Simulation summary

| compound | space group | functional | ΔHf [eV atom⁻¹] |
|---|---|---|---|
| Ag2InAsSe4 | Aem2 | PET-MAD-S 1.6 (machine-learned potential) | -0.27 |